Computed values

germanium (space group Fd-3m) substitutionally doped with titanium to 3.4×10²⁰ atoms/cm³ (0.781 atomic percent), regularly spaced neutral dopants, constrained to the pristine r2SCAN cell, no SO coupling, CBM assigned to the L point | HSE06 on r²SCAN geometries (remark: not checked against measurements) | change in energy on doping of the lowest level arising from the conduction band edge splitting 0.015 eV | unfolding weight of the lowest-energy CBM sublevel 73 % | doping-induced shift of the second-lowest level of the split conduction band edge 0.130 eV | spectral weight of the second-lowest level formed by splitting of the conduction band edge E_c 16 %
F-43m AlSb host with tin incorporated at 3.12% of the aluminum lattice positions (5.4×10²⁰ cm⁻³), periodic impurity array (q = 0), undoped r2SCAN+rVV10 latt. params., w/o SOC | TASK on r²SCAN geometries (remark: not checked against measurements) | shift upon doping of the lowest component of the split minority-spin CBM -0.328 eV | spectral weight of the lowest level of the split conduction band edge (minority spin) 15 % | shift due to doping of the second-lowest minority-spin level arising from the splitting of the conduction band minimum (CBM) 0.016 eV | spectral weight of the next-to-lowest minority-spin level formed by the splitting of the bottom of the conduction band 83 %
4H-SiC (P63mc) with Tl on 1.56% of the Si sites (7.6×10²⁰ cm⁻³), periodic array of neutral dopants, site beside 4 C (hexagonal), at the undoped r2SCAN lattice, site symmetry 3m, no spin-orbit coupling | LAK on r²SCAN geometries (remark: not checked against measurements; another form is close in energy, and other methods may prefer it) | shift upon doping of the lowest component of the split minority-spin CBM 0.008 eV | spectral weight of the lowest level of the split conduction band edge (minority spin) 29 % | shift due to doping of the second-lowest minority-spin level arising from the splitting of the conduction band minimum (CBM) 0.060 eV | spectral weight of the next-to-lowest minority-spin level formed by the splitting of the bottom of the conduction band 59 %
InAs (F-43m) with Pb on 6.25% of the In sites (1.1×10²¹ cm⁻³), periodic array of neutral dopants, at the undoped r2SCAN+rVV10 lattice, no spin-orbit coupling | r²SCAN (remark: not checked against measurements; the doped cell's gap is inverted; its carriers are neither clearly free nor bound) | doping-induced shift of the lowest majority-spin CBM sublevel -0.258 eV | spectral weight (lowest level of the split CB edge, majority spin) 88 % | majority-spin energy shift due to doping of the second-lowest-lying level of the split conduction band bottom 1.052 eV | spectral weight of the second-lowest level into which the conduction band edge splits, majority spin 10 %